monoclinic LaSeO3H (P2_1/m), same cell size and shape as LaSeO3F | r²SCAN | min. optical phonon freq. at Γ (imag. as negative): 37.82 cm^-1
trigonal Sn3S2Se4 (P3m1), ε_[0001] = +1%, uniaxial | r2SCAN+D3(BJ) | min. optical phonon freq. at Γ (imag. as negative): 18.34 cm^-1